Formula & Space group & System & Theory & Remark & Result \\
\hline
bare θ-TaN(0001), ending in Ta & - & N atom (in C4H12NSi; bonded to 2 C and Si, and to Ta of the surface) of reacted SiMe3(NMe2) (split into C4H12NSi (on Ta), CH2 (on Ta) and H (on Ta)), adsorbed at an areal density of 1.12/nm² & r²SCAN+rVV10 & the surface is metastable, as it has a lower form; other products may be lower & min. N-C bond distance 1.47 angstrom; maximum N–C bond length 1.48 angstrom; N–Si bond length 1.84 angstrom; d(N–Ta_surf) 2.34 angstrom; vertical distance above the highest heavy atom of the adsorbate-free surface 2.4 angstrom \\
alpha-alumina & R-3c & substitutional silicon on the aluminum site paired with substitutional silicon on the aluminum site, charge -1, spin 1/2, about C3 symmetry, nucleus: Si with 3 O at 1.63 Å and 1 Si at 2.15 Å, part of the defect, 2.15 Å from the atom with the most spin & HSE & this charge is never the stable one & Voronoi atomic spin population ρ 0.005 electrons; s-orbital spin population in the atom's PAW sphere 0.001 electrons; N$_{p}$↑ − N$_{p}$↓ in the atom's PAW sphere 0.002 electrons \\
niobium disilicide (NbSi$_{2}$) & P6$_{2}$22 & vacancy-assisted yttrium migration, Nb-site species + V_Nb pair, chemical-potential range cut off by elemental precipitation or spontaneous vacancies, stability against other compounds not imposed & optB86b-vdW on r²SCAN geometries & the same calculation in r2SCAN missed its lab check; an upper bound; diffusion in real samples may be far faster & Q with thermal equilibrium vacancies (Nb-rich limit) 7.99 eV; Q with thermal equilibrium vacancies (Si-rich limit) 6.40 eV \\
cubic SrTiO3 & Pm-3m & In on Ti's site & r²SCAN & - & distance between In and its nearest neighbor O in the +1 charge state 2.05 angstrom; In dopant offset from the lattice site at q = +1 0.04 angstrom \\
β-ZrF$_{4}$(100) slab with one ZrF$_{4}$ unit added & - & reaction Zr(NMe2)4* → Zr(NMe2)4(g) at the added Zr atom (originally bonded to 6 F), 1.54 nm² surface cell & r²SCAN+rVV10 & not checked against measurements; a state may be metastable & ΔE$_{des}$ of the etch product 3.00 eV \\
TiN(001)/m-HfO$_{2}$(010)/TiN(001) stack with 7.5 extra O atoms per nm² & - & O atom (bonded to 3 Hf at 2.03 to 2.08 Å; 0.2 Å from the defect's centre; 4.2 Å into the monoclinic HfO2(010) from the electrode's outer plane) at an O vacancy (4.1 Å into the monoclinic HfO2(010) from the electrode's outer plane) in a stack & PBEsol ΔSCF on r²SCAN geometries & atoms' shifts narrowly missed their lab check; one small model of the interface; includes a wider rearrangement of the stack; atoms move off their sites; the defect has rebonded away from its first site; a lower structure may be missing & defect-induced shift in the O 1s binding energy of the same atom 0.75 eV; initial-state contribution to the O 1s core-level shift relative to the same atom without the defect 0.02 eV; final-state term of ΔE$_{B}$(O 1s) relative to the same atom in the defect-free model 0.73 eV \\
β-ZrF$_{4}$(-111) surface & - & ligand transfer F* + In(CH3)3 → CH3* + InF(CH3)2, which hands CH3 to a top Zr atom (originally bonded to 6 F), 1.80 nm² surface cell & r²SCAN+rVV10 & - & length of the C–Zr bond formed in the reaction, in the product geometry 2.18 angstrom \\
amorphous oxide of Ga and Zn in the atomic ratio 5:1 & - & Ga atom (bonded to 4 O at 1.83 to 1.88 Å), quenched sample no. 4, free of defects & r²SCAN with semicore states & such values missed their lab check; a learned potential made the glass & ⁷¹Ga NMR quadrupolar coupling parameter C_Q -15.8 MHz \\
unsupported (011) nanosheet comprising 8 cationic layers of orthorhombic Pca21-ZrO$_{2}$ & - & polar direction c, N-for-O substitution on the positive side and F-for-O on the negative side, each at 1 per 38 Å² & r²SCAN+rVV10 & not checked against measurements & ⟨d$_{M}$–O⟩ for μ_2-O at the positive polar surface 2.01 angstrom; average Bader charge on O atoms bonded to 2 cations at the positively polarized surface -1.28 e \\
H$_{3}$O⁺-assisted Si–O bond scission by HF in the titanium silicate cluster SiF$_{3}$-OTi(OH)$_{3}$ in water & - & microsolvated by 3 additional H2O, c(preassociated etchant) = 1 mol/L, associative path & ωB97M-V/C-PCM//B3LYP-D4 & this method missed its lab check; includes the metal's uptake of water; the metal may hold too few waters; forms with a further bridge, which can be much lower, were left out & Gibbs free energy of the reactant complex relative to the separated reactants at 25 °C -2.1 kJ mol⁻¹; free energy of TS1 with respect to the isolated reactants at 25 °C (Si–F formation with 2 H transfers) 3.3 kJ mol⁻¹; G$_{rel}$ of the 1st intermediate (adduct, T = 25 °C, referenced to separated reactants) -25.7 kJ mol⁻¹; ΔG‡(TS2) with respect to the separated reactants for Si–O bond formation at 25 °C -12.3 kJ mol⁻¹; ΔG of the second intermediate vs. separated reactants (adduct, 25 °C) -32.4 kJ mol⁻¹; G$_{rel}$ of the 3rd TS (Si–O bond scission with H transfer, T = 25 °C, zero at isolated reactants) 5.3 kJ mol⁻¹ \\
solid Gd(hmds)(C5Me5)2 & - & molecular crystal, space group P-3, 6 formula units per primitive cell, hypothetical packing copied from the La analogue & PBE0-D4//rev-vdW-DF2 & the same calculation in rev-vdW-DF2 missed its lab check on differences between like compounds & electronic sublimation energy (no vibrational corrections) 121.5 kJ mol⁻¹; subl. enthalpy (298 K, ΔE$_{static}$ − 2RT approximation) 116.5 kJ mol⁻¹; D4 term of the sublimation energy excluding zero-point and thermal effects 148.8 kJ mol⁻¹ \\
reduced-density amorphous InGaZnO$_{4}$ (ρ = 4.75 g cm⁻³) & - & O atom (of a hydroxyl; neighbours Zn at 1.91 Å (which has 3 O), Ga at 1.95 Å (4 O); H at 0.972 Å; 0.97 Å from the defect) at interstitial H (charge +1; as a hydroxyl; nearest metals Zn at 2.4 Å, Ga at 2.5 Å, Zn at 2.7 Å, Zn at 3.3 Å and Zn at 3.3 Å), convolved with a 1 eV broadening function, energies calibrated on the observed peak of ZnO & LAK with a full core hole on r²SCAN geometries & not checked against measurements; a learned potential made the glass; includes a lasting rearrangement of the glass & O K-edge XAS peak cross-section (1st of 2 peaks) 1.60 Mb; O K-edge absorption cross section at the 2nd of 2 peaks 0.47 Mb \\
isolated Cl adatom on single-layer MoTe$_{2}$ & - & - & GGA-PBEsol & not checked against measurements & E$_{b}$ of the adatom relative to the free atom (negative = bound) -1.569 eV \\
(0001) surface of β-Si$_{3}$N$_{4}$ covered with NH$_{2}$ (6.0 nm⁻²) and NH (6.0 nm⁻²) & - & reaction N-H* + B(OEt)3 → N-B(OEt)2* + EtOH (first ligand exchange), 1.50 nm² supercell & r²SCAN+rVV10 & charges from the smooth valence density & q$_{Bader}$(reacting N) at the TS -1.92 e; q$_{Bader}$(reacting H) at the TS 0.57 e; q$_{Bader}$(reacting B) at the TS 2.35 e; q$_{Bader}$(reacting O) at the TS -1.27 e \\
an O vacancy near the interface of Al2O3 on As-terminated GaAs(001) & - & 5.9 Å into the amorphous Al2O3 from interface 1, the upper As-terminated (001) face of GaAs against Al2O3, total charge +1, reaction: H in the O vacancy → the vacancy + H on a nearby anion & HISS + transition-state theory with a kT/h prefactor & one path at one site in one model; may include a change elsewhere in the stack; not checked against measurements & log10(k$_{forward}$ [s⁻¹]), ZPE included, at 125 °C -22.7; log10(k$_{forward}$ [s⁻¹]), ZPE included, at 400 °C -7.9 \\
HZO (HfZrO$_{4}$) & Pc & substitutional tantalum on the hafnium site paired with substitutional carbon on the oxygen site, polar orthorhombic phase, Hf and Zr in alternate (001) planes, charge 0, spin 1/2, on the O site with 2 Hf and 1 Zr at a mean 2.11 Å, about C1 symmetry, nucleus: Hf with 6 O at 2.05 to 2.25 Å and 1 C at 2.23 Å, 2.23 Å from the atom with the most spin & DD-PBE0 on HSE06 geometries & hardly checked against measurements for such a metal; this charge is never the stable one; the isotropic part lacks core polarization & isotropic component of the ¹⁷⁷Hf hyperfine tensor -11.1 MHz; dipolar ¹⁷⁷Hf hyperfine coupling constant T (A∥ = a$_{iso}$ + 2T) 0.62 MHz \\
amorphous oxide of In and Ga in the atomic ratio 1:1 & - & O atom (neighbours Ga at 1.92 Å (which has 5 O), In at 2.08 Å (5 O), In at 2.10 Å (5 O)), undefected host, quenched structure no. 6, broadening width 1 eV, energies corrected to reproduce the experimental peak in ZnO & r²SCAN with a full core hole & not checked against measurements; a learned potential made the glass & O K-edge XAS peak cross-section (1st of 3 peaks) 0.86 Mb; O K-edge absorption cross section at the 2nd of 3 peaks 1.03 Mb; O K-edge NEXAFS cross section at the 3rd of 3 maxima 0.46 Mb \\
a-SiO$_{2}$ (4.1 OH/nm²) & - & N atom (in a molecule with no bond to the surface; bonded to H and 2 C; accepting an H bond from O) of intact adsorbed HNEt2, adsorbed at an areal density of 0.69/nm² & r²SCAN ΔSCF on r²SCAN+rVV10 geometries & not checked against measurements; one small patch, and a learned potential made the glass; the surface is metastable, as it has a lower form; at best metastable, as a reacted form is lower & core-level N 1s binding-energy shift (relative to N bonded to H and 2 C in gaseous HNEt2) 0.65 eV; initial-state part of the N 1s shift (relative to N bonded to H and 2 C in gaseous HNEt2) 1.59 eV; final-state (screening) part of the N 1s shift (relative to N bonded to H and 2 C in gaseous HNEt2) -0.94 eV \\
first transition state in the aqueous cleavage of the Si-O bond of Si(OSiH3)3-OH (a cluster model of SiO2) by water (helped by NH4⁺) & - & 3 further explicit waters, etchant at 1 mol/L, associative path; at this point: Si-O forms and 2 H transfers & B3LYP-D4/C-PCM & - & distance between the central Si and the leaving O 1.693 angstrom; absolute value of the imaginary frequency 347 cm-1; incipient Si–O bond length 1.824 angstrom; angle between the incoming and leaving groups at the reaction center 86 degrees \\
amorphous oxide of Ga and Zn in the atomic ratio 1:5 & - & O atom (neighbours Zn at 1.88 Å (which has 4 O), Zn at 1.89 Å (3 O), Zn at 1.95 Å (4 O), Zn at 2.09 Å (5 O); 2.82 Å from the defect) at interstitial H (charge -1; as H on metal; nearest metals Zn at 1.6 Å, Zn at 1.8 Å, Zn at 3.0 Å, Zn at 3.0 Å and Zn at 3.2 Å) & HSE06 on r²SCAN geometries & such values missed their lab check; a learned potential made the glass; usually not the lowest form at this charge & ¹⁷O C_Q 1.21 MHz; electric-field-gradient (EFG) asymmetry η 0.52 \\
clean (110) surface of NiAl & - & Cl atom (bonded to Nb, and to Al of the surface; one of 4 alike) of intact adsorbed NbCl5, adsorbed at an areal density of 1.08/nm² & r²SCAN ΔSCF on r²SCAN+rVV10 geometries & not checked against measurements & ΔE$_{B}$(Cl 2p3/2) + Φ(adsorbate-free surface), relative to the average over 5 Cl bonded to Nb in gaseous NbCl$_{5}$ -2.54 eV; initial-state part of the Cl 2p3/2 shift (relative to Cl bonded to Nb in gaseous NbCl5, a mean over 5 such atoms, after adding the adsorbate-free surface's work function) -0.40 eV; final-state (screening) part of the Cl 2p3/2 shift (relative to Cl bonded to Nb in gaseous NbCl5, a mean over 5 such atoms, after adding the adsorbate-free surface's work function) -2.14 eV \\
HfSiO4 & I41/amd & Al on Si's site next to interstitial H, charge +1, spin 1/2, about C1 symmetry, nucleus: O with 1 Si at 1.63 Å and 2 Hf at 2.12 to 2.33 Å, 2.67 Å from the atom with the most spin & HSE & - & N$_{p}$↑ − N$_{p}$↓ in the atom's PAW sphere 0.052 electrons \\
Si$_{2}$H$_{6}$(ads) → SiH$_{3}$SiH$_{2}$(ads) + H(ads) on Ru(10-15) at an O precoverage of 8.9 nm⁻² & - & surface cell area 1.35 nm² & r²SCAN+rVV10//rev-vdW-DF2 & the same calculation in rev-vdW-DF2 missed its lab check on clean surfaces' barriers; the layer rearranges into a higher form than its reference, and a lower one may exist; an adsorbate has partly split; an adsorbed state may be short-lived; the search may have missed a lower arrangement of the layer; the barrier may be too low, as DFT didn't follow the whole path & transition-state energy relative to the separately adsorbed products 1.52 eV \\
atomic F adsorbed on Si-terminated Mo$_{3}$Si(110) precovered with 8.9 F per nm² & - & surface cell area 1.35 nm² & r²SCAN+rVV10//rev-vdW-DF2 & the same calculation in rev-vdW-DF2 missed its lab check on clean surfaces; the surface itself rearranges & ΔE$_{ads}$ (negative for stable adsorption) -4.84 eV; ΔE$_{ads}$ relative to the clean surface (positive = weaker adsorption) 0.07 eV \\
an In vacancy near the interface of Al2O3 on cation-terminated In0.5Ga0.5As(001) & - & 3.3 Å into the In0.5Ga0.5As from interface 2, the lower cation-terminated (001) face of In0.5Ga0.5As against Al2O3, at a site bonded to 4 As, Fermi level at the VBM of In0.5Ga0.5As, against tetragonal In & HISS & one site in one model; the defect moves or rebonds away from this site; not converged with the cell's size; a hybrid's energy for a metal is a doubtful reference; not checked against measurements & defect formation energy in charge state +3 1.68 eV \\
aqueous oxidation of the Ge-Si bond of Ge(OH)-Si at a corner of a ten-atom cage cut from silicon and capped with H, as on a (111) face, with Si elsewhere (a cluster model of SiGe) by H2O2 & - & 1 M etchant, +3 explicit H2O, multi-step oxidation & PBE0-D3(BJ)/SMD//B3LYP-D4 & this method missed its lab check; ωB97M-V's barriers for Ge and SiGe are far above those from measured etch rates & ΔG‡ at 25 °C (maximum rise in G from the reactants or any prior minimum) 85.7 kJ mol⁻¹; log₁₀(k$_{TST}$/s⁻¹) per bond (25 °C, [etchant] = 1 M) -2.2 \\
bare MgO(100) slab & - & etch step COF2(g) → COF (on 1 Mg and 1 O) + F (on 2 Mg), with the surface's Mg-O parted (COF2 breaking its C-F bond), 1.41 nm² surface cell & r²SCAN+rVV10 & the path starts from an adduct; the saddle covers only a later part of the step; the saddle may be that of another motion & zero-point correction to the activation barrier (from the start of the path) 0.00 eV \\
Ag substituting for Al at the (211) twin boundary in θ-CuAl$_{2}$ & - & one segregated atom for every 0.74 nm² of boundary & RPBE & not checked against measurements & solute segregation energy to the energetically preferred site from a substitutional site in bulk CuAl$_{2}$ (negative if bound) -0.34 eV \\
O3≡Si• dangling bond near the SiO$_{2}$/Si$_{0.75}$Ge$_{0.25}$(110) interface, with the Si$_{0.75}$Ge$_{0.25}$ pseudomorphically strained to Si & - & 4.3 Å into the amorphous SiO2 from interface 2, total charge 0, reaction: Si-H + HCl → Si-Cl + H2 & r²SCAN + transition-state theory with a kT/h prefactor & one path at one site in one model; the reactants have a lower arrangement; not checked against measurements & log10(k$_{forward}$ [s⁻¹]), ZPE included, at 125 °C 1.4; log10(k$_{forward}$ [s⁻¹]), ZPE included, at 400 °C 6.3 \\
W(110), with half a layer of O in threefold hollows (2×1) & - & C atom (in C2H5Zn; bonded to 3 H and C) of the adsorbed product of the step ZnEt2 → ZnEt* + Et*, coverage 0.88 per nm² & r²SCAN ΔSCF on r²SCAN+rVV10 geometries & not checked against measurements; the product may have lower forms & ΔBE (C 1s, adsorbate-free surface WF added) vs. C bonded to 3 H and C in DEZn gas -1.05 eV; initial-state part of the C 1s shift (relative to C bonded to 3 H and C in gaseous ZnEt2, after adding the adsorbate-free surface's work function) 0.48 eV; final-state (screening) part of the C 1s shift (relative to C bonded to 3 H and C in gaseous ZnEt2, after adding the adsorbate-free surface's work function) -1.53 eV \\
ZrCl adsorbed on Al-terminated D023-ZrAl3(110) & - & - & r²SCAN+rVV10//rev-vdW-DF2 & the same calculation in rev-vdW-DF2 missed its lab check & formation energy referenced to solid Zr and gas-phase HCl and H$_{2}$ -2.26 eV \\
amorphous oxide of Ga and Zn in the atomic ratio 1:1 & - & O atom (neighbours Ga at 1.82 Å (which has 4 O), Ga at 1.84 Å (4 O), Zn at 2.08 Å (4 O); 2.6 Å from the defect) at an O vacancy with one H 2.5 Å away (charge -1; as H on metal; the missing O was bonded to 1 Ga and 2 Zn; the metals nearest to the vacant site are Ga at 1.6 Å, Zn at 1.7 Å, Zn at 2.2 Å, Ga at 2.9 Å and Ga at 3.3 Å) & HSE06 on r²SCAN geometries & such values missed their lab check; a learned potential made the glass; metals trap two of the electrons & ¹⁷O C_Q 5.88 MHz; electric-field-gradient (EFG) asymmetry η 0.15 \\